Relaxed structures from a DFT study of an O vacancy near the interface of SiO2 on Si0.75Ge0.25(001) strained to Si

They can include metastable forms and reference structures, such as a clean host or a free molecule. Learned potentials proposed many of the starting structures, and made any amorphous part.

A periodic cell (Ge20H6O68Si113), relaxed in r2SCAN:
207
Lattice="10.8886 0 0 0 10.8886 0 0.5327 0.1803 30.2467" pbc="T T T"
O 2.824 8.178 0.148
O 8.341 2.684 0.25
Si 4.399 4.115 0.635
Si 1.664 7.086 0.597
Si 3.943 9.305 0.621
Si 1.28 1.272 0.707
Si 9.148 9.093 0.739
Si 7.251 1.55 0.76
Si 9.45 3.762 0.835
Si 7.462 7.359 0.763
Si 2.815 5.402 1.857
Si 5.587 8.184 1.942
Si 2.821 0.014 1.965
Si 5.681 2.752 2.043
Si 8.326 5.501 1.972
Si 0.099 8.185 1.964
Si 8.293 10.83 2.094
Si 0.055 2.593 2.184
Si 4.221 1.375 3.318
Si 1.514 4.047 3.33
Si 4.214 6.753 3.268
Si 1.476 9.525 3.348
Si 7.003 4.117 3.4
Si 9.711 6.779 3.377
Si 6.863 9.523 3.412
Si 9.624 1.249 3.52
Si 2.89 2.726 4.716
Si 2.876 8.144 4.663
Si 8.306 8.153 4.717
Si 8.32 2.721 4.785
Ge 0.149 5.383 4.769
Ge 5.537 5.407 4.752
Ge 0.131 10.788 4.848
Ge 5.515 10.881 4.789
Ge 1.547 6.801 6.144
Ge 6.96 6.79 6.147
Si 4.168 9.465 6.147
Ge 1.537 1.358 6.156
Ge 6.946 1.366 6.185
Si 4.201 4.032 6.178
Si 9.677 4.02 6.186
Si 9.624 9.435 6.203
Si 8.321 5.384 7.534
Si 5.551 8.135 7.523
Si 2.862 10.838 7.543
Si 0.143 2.682 7.565
Si 5.574 2.711 7.571
Si 2.868 5.4 7.558
Si 11.012 8.11 7.556
Si 8.301 10.834 7.561
Si 4.211 1.333 8.893
Si 9.66 1.32 8.922
Si 1.506 4.032 8.924
Si 6.983 4.035 8.926
Si 9.658 6.738 8.913
Si 4.223 6.769 8.919
Si 1.501 9.472 8.898
Si 6.927 9.452 8.895
Si 2.92 2.727 10.276
Si 8.337 2.687 10.319
Ge 10.976 5.342 10.334
Ge 5.606 5.392 10.314
Si 2.859 8.129 10.277
Si 8.288 8.088 10.259
Ge 5.536 10.806 10.267
Ge 11.015 10.813 10.306
Ge 1.567 1.356 11.65
Si 9.616 9.405 11.644
Ge 6.932 1.299 11.662
Si 4.268 4.031 11.732
Ge 1.524 6.737 11.697
Si 4.189 9.454 11.693
Si 9.633 4.001 11.813
Ge 6.984 6.755 11.785
Si 10.911 8.024 13.028
Si 8.284 10.765 12.998
Si 5.572 2.617 13.105
Si 0.25 2.698 13.089
Si 2.968 5.437 13.102
Si 5.572 8.166 13.094
Si 2.866 10.837 13.057
Si 8.25 5.32 13.268
Si 9.711 1.232 14.229
Si 1.364 9.472 14.232
Si 4.212 1.269 14.489
Si 1.695 4.044 14.455
Si 4.183 6.933 14.516
Si 6.939 9.479 14.452
Si 6.932 3.809 14.625
Si 9.666 6.698 14.564
Si 10.924 10.729 15.596
Si 8.539 2.526 15.72
Si 2.724 8.36 15.681
Si 8.217 8.076 15.836
Si 3.267 2.908 15.897
Ge 0.349 5.406 15.87
Ge 5.665 10.902 15.907
O 1.105 0.813 16.38
Ge 5.401 3.913 16.519
Si 4.823 6.12 16.636
Si 10.204 3.602 16.992
Si 1.91 6.736 17.134
Si 9.447 9.629 17.055
Si 3.976 9.714 17.113
Si 7.434 1.076 17.187
Si 0.975 2.027 17.446
O 2.506 2.629 17.363
O 3.387 6.104 17.515
Ge 6.784 7.24 17.585
O 8.431 10.764 17.68
H 3.12 10.722 17.793
H 9.724 3.939 18.347
O 10.152 8.924 18.348
O 7.028 1.913 18.545
O 1.172 7.107 18.538
Si 6.405 3.415 18.689
Si 5.367 8.73 18.678
O 0.507 1.345 18.839
O 7.573 4.503 19.078
O 9.556 6.444 19.131
Si 10.672 7.632 19.173
Si 7.97 6.072 19.342
O 5.975 10.027 19.479
O 4.785 7.712 19.839
O 5.374 3.403 19.936
Si 10.901 1.335 20.374
O 9.288 1.252 20.637
O 11.02 8.149 20.666
O 4.596 1.001 20.787
O 7.718 6.417 20.918
Si 5.589 10.633 20.93
O 0.507 2.729 21.004
O 0.617 10.84 20.993
Si 4.593 2.588 21.101
O 3.083 3.105 21.116
Si 4.581 7.882 21.439
O 6.955 0.256 21.608
Si 10.816 9.482 21.563
O 1.52 5.13 21.658
O 9.209 9.734 21.657
Si 8.549 0.326 21.758
Si 1.674 3.499 21.801
O 3.071 7.408 21.773
O 4.855 9.453 21.784
O 5.602 6.966 22.298
Si 7.073 6.298 22.401
O 5.295 2.808 22.541
Si 2.33 6.206 22.563
O 7.021 4.742 22.846
O 0.57 9.238 23.01
O 8.842 0.897 23.239
O 1.513 2.972 23.314
O 3.47 5.331 23.311
Si 6.204 3.58 23.626
O 7.901 7.09 23.551
O 1.38 6.836 23.698
H 1.968 3.399 24.048
Si 0.681 8.192 24.223
O 7.158 2.531 24.397
Si 8.081 1.22 24.623
O 5.29 4.268 24.776
Si 3.926 5.122 24.839
O 10.125 7.786 24.764
Si 8.632 7.275 24.986
O 7.169 10.832 25.093
O 1.513 8.88 25.402
O 2.729 4.246 25.511
O 4.122 6.549 25.554
O 9.248 1.531 25.698
O 8.671 5.844 25.766
O 7.928 8.408 25.909
O 5.415 8.863 25.932
Si 6.858 9.604 26.119
H 2.982 10.711 26.326
O 0.738 2.708 26.357
Si 4.557 7.67 26.642
Si 2.217 9.519 26.704
Si 10.128 2.258 26.833
Si 2.011 3.595 26.811
O 9.355 3.637 27.22
Si 8.953 5.211 27.234
O 3.24 8.372 27.275
O 3.1 2.657 27.546
O 5.268 4.195 27.633
O 6.901 10.24 27.614
O 1.598 4.808 27.784
O 5.425 6.875 27.767
O 1.089 9.949 27.788
O 10.162 6.056 27.938
O 10.319 1.171 28.03
O 5.349 1.481 27.973
O 7.594 5.358 28.088
Si 4.547 2.859 28.233
Si 6.011 5.472 28.335
Si 6.136 0.261 28.709
Si 0.565 5.542 28.782
Si 11.002 10.779 28.776
O 9.904 9.756 29.407
O 1.381 6.732 29.513
O 5.098 10.204 29.526
H 7.713 7.306 29.575
O 7.213 0.945 29.693
O 4.399 3.151 29.821
O 10.915 4.455 29.843
O 5.744 5.386 29.94
H 2.368 2.404 29.991
O 0.926 0.389 30.077

A periodic cell (Ge20H6O68Si113, charge +1, net moment 1 μB), relaxed in r2SCAN:
207
Lattice="10.8886 0 0 0 10.8886 0 0.5327 0.1803 30.2467" pbc="T T T"
O 2.85 8.181 0.156
O 8.368 2.687 0.253
Si 4.435 4.102 0.606
Si 1.69 7.085 0.583
Si 3.973 9.304 0.62
Si 1.314 1.262 0.688
Si 7.284 1.544 0.745
Si 9.179 9.088 0.733
Si 9.481 3.764 0.826
Si 7.488 7.358 0.754
Si 2.852 5.398 1.845
Si 5.619 8.186 1.943
Si 2.857 0.023 1.967
Si 5.713 2.755 2.039
Si 8.357 5.507 1.971
Si 0.13 8.188 1.968
Si 8.33 10.832 2.093
Si 0.092 2.593 2.172
Si 4.251 1.388 3.315
Si 1.543 4.055 3.316
Si 4.241 6.759 3.254
Si 1.508 9.536 3.34
Si 7.032 4.129 3.389
Si 9.739 6.79 3.375
Si 6.893 9.534 3.406
Si 9.653 1.266 3.508
Si 2.917 2.744 4.721
Si 2.911 8.154 4.666
Si 8.338 8.172 4.723
Si 8.348 2.74 4.787
Ge 0.183 5.396 4.767
Ge 5.574 5.433 4.751
Ge 0.162 10.806 4.848
Ge 5.548 10.899 4.791
Ge 1.579 6.813 6.14
Si 4.2 9.486 6.143
Ge 1.559 1.377 6.155
Ge 6.972 1.39 6.181
Si 9.705 4.044 6.181
Si 4.237 4.062 6.163
Ge 6.986 6.822 6.152
Si 9.653 9.463 6.2
Si 8.349 5.414 7.539
Si 5.586 8.179 7.547
Si 2.889 10.856 7.549
Si 0.169 2.711 7.577
Si 5.596 2.741 7.573
Si 2.916 5.428 7.566
Si 0.162 8.137 7.553
Si 8.335 10.872 7.57
Si 4.228 1.363 8.887
Si 9.684 1.357 8.937
Si 1.56 4.049 8.915
Si 7.002 4.068 8.918
Si 4.253 6.815 8.93
Si 9.697 6.773 8.899
Si 1.527 9.497 8.905
Si 6.959 9.517 8.915
Si 8.342 8.144 10.25
Si 2.927 2.715 10.307
Si 8.355 2.739 10.332
Ge 5.625 5.421 10.322
Ge 11.053 5.39 10.305
Si 2.897 8.184 10.311
Ge 11.046 10.846 10.323
Ge 5.565 10.892 10.303
Ge 1.582 1.344 11.719
Ge 6.93 1.41 11.721
Si 4.264 4.052 11.719
Ge 1.562 6.776 11.709
Ge 7.032 6.81 11.729
Si 4.207 9.549 11.723
Si 9.648 9.457 11.668
Si 9.722 4.05 11.752
Si 5.599 8.204 13.035
Si 8.272 10.818 12.997
Si 11.114 2.703 13.113
Si 2.958 5.41 13.11
Si 8.403 5.427 13.15
Si 10.991 8.096 13.051
Si 5.58 2.771 13.2
Si 2.897 10.88 13.199
Si 9.65 1.271 14.274
Si 4.311 6.852 14.416
Si 1.462 9.399 14.396
Si 6.934 9.516 14.426
Si 1.648 4.031 14.49
Si 7.031 4.121 14.532
Si 4.229 1.41 14.607
Si 9.727 6.795 14.559
Si 10.927 10.753 15.643
Si 8.421 2.634 15.727
Si 2.855 8.102 15.774
Si 8.335 8.253 15.816
Ge 0.287 5.388 15.891
Ge 5.808 5.704 15.886
Ge 5.629 10.885 15.904
Si 3.131 2.959 16.075
O 1.093 0.932 16.309
Si 10.09 3.622 17.033
Si 3.993 9.617 17.108
Si 7.278 1.189 17.169
Si 1.935 6.49 17.238
Si 9.427 9.8 17.161
Si 4.395 4.51 17.279
Si 0.823 2.012 17.491
O 2.339 2.615 17.527
Ge 6.97 7.22 17.458
O 8.364 10.951 17.716
O 3.164 5.54 17.796
H 3.054 10.562 17.774
O 6.606 2.123 18.341
H 9.601 3.979 18.379
O 10.027 8.951 18.432
O 1.137 7.156 18.492
Si 5.386 8.575 18.607
O 11.192 1.188 18.782
Si 6.043 3.583 18.853
O 7.36 4.557 19.063
O 9.575 6.398 19.163
Si 10.642 7.637 19.181
Si 7.971 6.06 19.336
O 6.022 9.844 19.451
O 4.809 7.525 19.739
O 5.364 3.376 20.301
Si 10.831 1.222 20.358
O 9.233 1.108 20.665
O 11.036 8.108 20.676
O 4.681 0.862 20.812
O 0.482 2.627 20.918
O 7.72 6.374 20.921
Si 5.616 10.444 20.909
O 0.632 10.78 20.991
Si 4.583 2.396 21.324
Si 4.545 7.704 21.338
O 3.04 2.801 21.368
O 1.547 4.972 21.584
O 3.03 7.245 21.649
Si 10.888 9.419 21.614
O 6.972 10.88 21.649
O 4.81 9.269 21.696
Si 8.547 0.199 21.834
Si 1.596 3.351 21.832
O 9.294 9.65 21.83
O 5.531 6.779 22.215
Si 7.015 6.16 22.371
Si 2.318 6.066 22.497
O 5.28 2.551 22.776
O 6.976 4.588 22.778
O 0.746 9.169 23.015
O 8.79 0.905 23.26
O 3.463 5.229 23.282
O 1.228 2.954 23.35
O 1.364 6.7 23.629
O 7.741 6.963 23.576
Si 6.212 3.493 23.706
H 1.744 3.317 24.077
Si 0.676 8.053 24.175
O 7.21 2.545 24.549
O 10.047 7.707 24.515
Si 8.103 1.202 24.683
O 5.317 4.286 24.8
Si 3.924 5.094 24.816
Si 8.594 7.204 24.929
O 7.195 10.807 25.134
O 2.742 4.215 25.511
O 4.098 6.542 25.505
O 1.391 8.613 25.493
O 9.311 1.464 25.727
O 8.711 5.799 25.748
O 7.968 8.361 25.884
O 5.45 8.824 25.918
Si 6.895 9.552 26.124
H 2.868 10.582 26.096
O 0.776 2.687 26.383
Si 4.569 7.636 26.605
Si 2.176 9.415 26.651
Si 2.056 3.568 26.822
Si 10.168 2.232 26.851
O 9.381 3.606 27.227
Si 8.991 5.183 27.217
O 3.271 8.358 27.259
O 3.15 2.623 27.542
O 5.333 4.146 27.626
O 6.941 10.168 27.633
O 5.436 6.825 27.723
O 1.663 4.778 27.813
O 1.127 9.932 27.78
O 10.212 6.028 27.907
O 5.4 1.442 27.961
O 10.366 1.166 28.069
O 7.639 5.359 28.083
Si 4.599 2.82 28.22
Si 6.05 5.445 28.307
Si 6.183 0.226 28.7
Si 0.607 5.532 28.767
Si 11.049 10.757 28.775
O 9.944 9.738 29.406
O 1.406 6.734 29.504
O 5.134 10.196 29.535
H 7.735 7.304 29.568
O 7.255 0.924 29.688
O 4.445 3.118 29.813
O 10.944 4.465 29.845
O 5.773 5.374 29.916
H 2.386 2.392 29.96
O 0.978 0.344 30.089

A periodic cell (Ge20H6O68Si113, charge +2), relaxed in HSE06:
207
Lattice="10.8886 0 0 0 10.8886 0 0.5327 0.1803 30.2467" pbc="T T T"
O 2.842 8.159 0.186
O 8.348 2.679 0.283
Si 4.411 4.103 0.647
Si 1.685 7.067 0.623
Si 1.292 1.242 0.726
Si 3.955 9.285 0.655
Si 7.265 1.54 0.781
Si 7.475 7.343 0.787
Si 9.16 9.073 0.761
Si 9.466 3.744 0.862
Si 2.837 5.391 1.877
Si 8.339 5.487 1.986
Si 0.111 8.167 1.977
Si 5.603 8.166 1.961
Si 2.829 10.882 1.987
Si 5.687 2.738 2.055
Si 8.306 10.816 2.105
Si 0.073 2.574 2.197
Si 4.225 1.365 3.324
Si 1.525 4.035 3.331
Si 4.229 6.741 3.28
Si 7.013 4.109 3.401
Si 9.718 6.769 3.383
Si 1.485 9.507 3.357
Si 6.874 9.513 3.416
Si 9.634 1.237 3.526
Si 2.894 2.718 4.713
Si 2.889 8.131 4.662
Si 8.316 8.147 4.712
Si 8.327 2.714 4.777
Ge 0.157 5.37 4.762
Ge 5.553 5.398 4.755
Ge 0.139 10.775 4.848
Ge 5.519 10.871 4.785
Ge 1.554 6.788 6.13
Ge 6.967 6.795 6.146
Si 4.173 9.457 6.141
Ge 1.541 1.349 6.151
Ge 6.948 1.363 6.17
Si 4.208 4.023 6.162
Si 9.679 4.015 6.174
Si 9.627 9.428 6.195
Si 0.142 2.68 7.548
Si 2.887 5.398 7.533
Si 8.322 5.379 7.517
Si 0.132 8.102 7.53
Si 5.561 8.149 7.522
Si 2.862 10.822 7.531
Si 8.307 10.836 7.538
Si 5.559 2.693 7.55
Si 4.209 1.306 8.882
Si 9.653 1.321 8.897
Si 1.535 4.018 8.879
Si 6.957 4.03 8.88
Si 9.67 6.738 8.877
Si 4.219 6.783 8.896
Si 1.496 9.46 8.881
Si 6.938 9.48 8.887
Si 2.904 2.686 10.247
Si 8.313 8.111 10.209
Si 8.3 2.688 10.259
Ge 11.026 5.348 10.26
Ge 5.586 5.39 10.269
Si 2.868 8.144 10.266
Ge 5.545 10.82 10.292
Ge 11.006 10.808 10.273
Ge 1.557 1.316 11.643
Si 9.612 9.424 11.628
Ge 6.921 1.351 11.695
Si 4.239 4.013 11.668
Si 9.649 4.005 11.656
Ge 1.53 6.747 11.668
Ge 6.99 6.772 11.68
Si 4.186 9.458 11.715
Si 11.009 2.641 12.975
Si 2.912 5.346 13.047
Si 10.957 8.074 12.993
Si 8.239 10.748 12.987
Si 5.553 2.731 13.131
Si 8.361 5.386 13.059
Si 5.58 8.11 13.06
Si 2.883 10.851 13.098
Si 9.652 1.204 14.227
Si 1.474 4.004 14.319
Si 1.456 9.403 14.288
Si 6.888 9.468 14.446
Si 4.216 1.358 14.511
Si 7.04 4.042 14.452
Si 4.263 6.724 14.459
Si 9.648 6.769 14.458
Si 10.968 10.724 15.586
Si 8.45 2.6 15.654
Si 2.833 8.14 15.68
Si 2.923 2.873 15.789
Ge 11.09 5.402 15.765
Si 8.31 8.18 15.802
Ge 5.585 10.88 15.91
Ge 6.019 5.6 16.01
O 1.116 0.853 16.354
Si 4.001 4.749 16.553
Si 10.127 3.6 16.936
Si 7.376 1.101 17.071
Si 1.77 6.613 17.074
Si 3.988 9.557 17.105
Si 9.481 9.718 17.066
O 2.377 2.647 17.372
Si 0.864 2.016 17.454
O 3.029 5.617 17.512
Ge 7.042 7.189 17.595
O 8.424 10.867 17.619
H 3.054 10.459 17.831
H 9.685 3.993 18.285
O 6.947 2.004 18.443
O 1.164 7.213 18.448
O 10.051 8.953 18.392
Si 5.368 8.548 18.647
O 0.369 1.302 18.812
Si 10.737 7.736 19.211
O 7.782 4.472 19.31
O 9.709 6.472 19.328
Si 6.827 3.244 19.368
O 5.964 9.877 19.421
Si 8.144 6.114 19.502
O 4.814 7.552 19.82
O 5.597 3.308 20.314
Si 10.898 1.375 20.386
O 11.183 8.292 20.648
O 9.287 1.307 20.699
O 4.655 0.895 20.817
O 0.568 2.785 20.897
Si 5.637 10.496 20.888
O 7.77 6.397 21.039
O 0.675 10.948 21.056
O 3.153 3.028 21.169
Si 4.606 2.42 21.333
Si 4.594 7.766 21.422
O 7.018 0.162 21.486
O 1.588 5.103 21.624
Si 10.936 9.561 21.622
O 4.924 9.327 21.747
O 9.323 9.768 21.708
Si 8.582 0.311 21.802
Si 1.712 3.486 21.791
O 3.075 7.366 21.755
O 5.573 6.825 22.279
Si 7.038 6.192 22.488
Si 2.336 6.183 22.575
O 5.254 2.599 22.782
O 6.96 4.605 22.827
O 0.695 9.282 23.051
O 8.752 0.92 23.268
O 1.485 2.935 23.276
O 3.456 5.315 23.348
O 1.341 6.819 23.653
O 7.775 6.981 23.669
Si 6.185 3.511 23.762
H 1.895 3.336 24.05
Si 0.667 8.17 24.224
O 7.168 2.527 24.556
O 10.049 7.808 24.588
Si 8.079 1.194 24.713
O 5.279 4.294 24.833
Si 3.894 5.117 24.887
Si 8.626 7.247 25.028
O 7.183 10.794 25.144
O 2.703 4.214 25.517
O 1.432 8.743 25.492
O 4.081 6.546 25.583
O 9.29 1.483 25.728
O 8.766 5.832 25.803
O 7.962 8.387 25.962
O 5.444 8.815 25.956
Si 6.873 9.566 26.176
H 2.911 10.655 26.219
O 0.751 2.674 26.385
Si 4.557 7.65 26.675
Si 2.191 9.478 26.716
Si 2.018 3.564 26.84
Si 10.148 2.229 26.874
O 9.369 3.607 27.24
Si 8.986 5.184 27.275
O 3.257 8.383 27.297
O 3.124 2.638 27.551
O 5.298 4.158 27.656
O 6.901 10.212 27.658
O 1.609 4.775 27.809
O 5.417 6.833 27.782
O 1.106 9.947 27.816
O 5.354 1.456 28.011
O 10.184 6.021 27.994
O 10.331 1.149 28.07
O 7.606 5.351 28.081
Si 4.56 2.837 28.259
Si 6.027 5.442 28.352
Si 6.143 0.245 28.75
Si 0.595 5.511 28.822
Si 11.011 10.755 28.811
O 9.917 9.726 29.43
O 1.418 6.696 29.542
H 7.726 7.286 29.601
O 5.115 10.192 29.573
O 7.224 0.936 29.719
O 4.387 3.15 29.838
O 10.947 4.429 29.885
H 2.391 2.352 29.997
O 5.77 5.358 29.954
O 0.923 0.358 30.119

A periodic cell (Ge20H6O68Si113, charge +2), relaxed in HSE06:
207
Lattice="10.8886 0 0 0 10.8886 0 0.5327 0.1803 30.2467" pbc="T T T"
O 2.848 8.139 0.185
O 8.348 2.663 0.285
Si 1.69 7.051 0.633
Si 1.296 1.207 0.711
Si 4.406 4.096 0.662
Si 3.958 9.268 0.655
Si 7.261 1.529 0.785
Si 7.483 7.321 0.792
Si 9.162 9.056 0.768
Si 9.473 3.717 0.871
Si 2.837 5.376 1.893
Si 8.35 5.465 1.99
Si 5.607 8.146 1.959
Si 0.116 8.151 1.982
Si 2.832 10.86 1.988
Si 5.687 2.724 2.06
Si 8.303 10.799 2.107
Si 0.076 2.533 2.194
Si 4.23 1.343 3.326
Si 1.528 4.001 3.331
Si 4.237 6.723 3.286
Si 7.021 4.088 3.404
Si 9.729 6.747 3.386
Si 1.494 9.485 3.363
Si 6.879 9.488 3.42
Si 9.636 1.21 3.531
Si 2.902 2.693 4.718
Si 2.899 8.111 4.668
Si 8.326 8.122 4.715
Si 8.335 2.691 4.779
Ge 0.166 5.344 4.762
Ge 5.563 5.379 4.759
Ge 5.528 10.849 4.788
Ge 0.147 10.751 4.853
Ge 1.568 6.761 6.131
Si 4.186 9.433 6.146
Ge 1.551 1.323 6.157
Ge 6.961 1.337 6.173
Si 4.221 3.999 6.163
Si 9.69 3.989 6.175
Ge 6.981 6.768 6.153
Si 9.64 9.4 6.197
Si 0.152 2.656 7.55
Si 8.338 5.349 7.523
Si 2.902 5.372 7.536
Si 0.147 8.076 7.532
Si 5.576 8.123 7.526
Si 2.876 10.796 7.536
Si 8.323 10.809 7.539
Si 5.575 2.671 7.551
Si 4.228 1.281 8.88
Si 9.668 1.294 8.9
Si 1.549 3.992 8.879
Si 6.977 3.998 8.888
Si 9.689 6.709 8.878
Si 4.237 6.755 8.9
Si 1.513 9.433 8.885
Si 6.959 9.452 8.889
Si 2.922 2.66 10.242
Si 8.335 8.081 10.21
Si 8.312 2.646 10.271
Ge 11.047 5.323 10.263
Ge 5.611 5.366 10.273
Si 2.887 8.116 10.27
Ge 5.566 10.795 10.288
Ge 11.029 10.789 10.276
Si 9.669 3.971 11.648
Si 9.639 9.396 11.62
Ge 1.59 1.29 11.651
Ge 6.934 1.304 11.718
Si 4.261 3.982 11.659
Ge 1.558 6.714 11.675
Ge 7.012 6.752 11.69
Si 4.213 9.434 11.71
Si 11.043 2.625 12.971
Si 2.962 5.325 13.048
Si 10.992 8.062 12.987
Si 8.262 10.688 12.999
Si 5.547 2.691 13.135
Si 8.378 5.34 13.051
Si 5.6 8.099 13.066
Si 2.923 10.823 13.106
Si 9.688 1.167 14.195
Si 1.525 3.987 14.314
Si 1.512 9.371 14.295
Si 7.03 4.005 14.434
Si 9.673 6.742 14.418
Si 4.308 6.703 14.472
Si 6.906 9.424 14.488
Si 4.235 1.319 14.555
Si 8.442 2.546 15.589
Si 10.973 10.661 15.554
Ge 11.158 5.437 15.719
Si 2.888 8.115 15.709
Si 2.916 2.831 15.829
Si 8.287 8.035 15.812
Ge 6.018 5.548 16.01
Ge 5.65 10.886 15.969
O 1.032 0.756 16.468
Si 4.021 4.68 16.606
Si 10.092 3.65 16.775
Si 9.49 9.589 16.972
Si 7.489 1.084 17.133
Si 1.817 6.6 17.119
Si 4.108 9.481 17.135
Si 0.748 2.042 17.397
O 2.282 2.618 17.385
O 3.05 5.569 17.545
O 8.487 10.755 17.556
Ge 7.157 6.963 17.697
H 3.187 10.335 17.939
H 9.605 4.088 18.088
O 10.089 8.848 18.296
O 7.345 1.944 18.536
O 1.234 7.184 18.518
Si 5.505 8.456 18.678
O 10.967 1.46 18.776
Si 10.789 7.744 19.228
O 9.823 6.468 19.514
O 6.004 9.847 19.451
O 8.307 4.208 19.738
Si 8.323 5.868 19.654
Si 7.62 2.768 19.862
O 4.903 7.514 19.872
Si 10.784 1.65 20.343
O 6.201 2.927 20.589
O 11.188 8.518 20.592
O 8.976 1.731 20.692
O 4.561 0.879 20.818
O 0.684 2.951 20.78
O 3.426 3.207 20.949
Si 5.57 10.504 20.869
O 0.395 0.339 21.109
O 7.776 6.333 21.1
Si 4.798 2.414 21.309
O 6.894 0.296 21.507
O 1.709 5.163 21.547
Si 4.653 7.765 21.457
O 9.177 9.963 21.511
Si 1.959 3.56 21.621
Si 10.796 9.734 21.565
Si 8.43 0.456 21.817
O 3.114 7.439 21.76
O 4.958 9.329 21.781
O 5.595 6.828 22.357
Si 7.052 6.162 22.547
Si 2.336 6.271 22.55
O 5.143 2.604 22.872
O 6.936 4.588 22.932
O 0.463 9.438 23.025
O 1.793 2.867 23.057
O 8.707 1.011 23.27
O 3.399 5.418 23.405
O 1.234 6.951 23.489
O 7.829 6.975 23.69
Si 6.106 3.506 23.827
H 2.122 3.25 23.877
Si 0.614 8.284 24.162
O 7.079 2.508 24.63
O 10.056 7.885 24.688
Si 8.027 1.207 24.753
O 5.214 4.322 24.881
Si 3.832 5.147 24.929
Si 8.64 7.256 25.069
O 7.186 10.757 25.12
O 1.516 8.854 25.343
O 2.643 4.204 25.498
O 9.251 1.492 25.744
O 4.009 6.555 25.658
O 8.809 5.836 25.823
O 7.92 8.362 26
O 5.409 8.82 25.978
Si 6.846 9.556 26.186
H 2.908 10.733 26.264
O 0.712 2.655 26.392
Si 4.508 7.676 26.717
Si 2.169 9.534 26.667
Si 1.976 3.559 26.832
Si 10.111 2.23 26.901
O 9.34 3.611 27.268
Si 8.967 5.191 27.304
O 3.2 8.431 27.294
O 3.094 2.652 27.552
O 6.881 10.243 27.645
O 5.255 4.182 27.668
O 1.008 9.943 27.713
O 1.562 4.782 27.782
O 5.364 6.864 27.831
O 5.326 1.471 28.02
O 10.282 1.15 28.093
O 7.562 5.375 28.056
O 10.145 6.019 28.061
Si 4.529 2.852 28.267
Si 5.989 5.462 28.367
Si 6.12 0.258 28.754
Si 0.582 5.498 28.842
Si 10.988 10.741 28.788
O 9.913 9.713 29.436
O 1.424 6.673 29.552
H 7.738 7.267 29.605
O 5.105 10.186 29.569
O 7.208 0.939 29.719
O 4.366 3.157 29.846
O 10.967 4.395 29.896
H 2.395 2.343 30.009
O 5.767 5.355 29.971
O 0.973 0.321 30.055
